{"compound": "Ag2 O4 Si1 Zn1", "space_group": "I-4, #82", "method": "r2SCAN", "remark": "without LO-TO splitting", "top zone-centre optical mode [cm-1]": 885}